Calculations on gaseous GeMe2Br (name: bromodimethylgermanium) with G0W0@ωB97X-D3(BJ)//ωB97X-D3(BJ) (remark: not checked against measurements) yield a negative of the energy of occupied level 13 relative to vacuum, counted from the highest, degenerate levels grouped of 22.6 eV, a negative of the energy of occupied level 14 relative to vacuum, counted from the highest, degenerate levels grouped of 23.0 eV and a negative of the energy of occupied level 15 relative to vacuum, counted from the highest, degenerate levels grouped of 23.7 eV.